[DFT-r2SCAN] VNbO5 (22-1) surface [Cc] (remark: may be polar): surface energy = 0.78 J/m²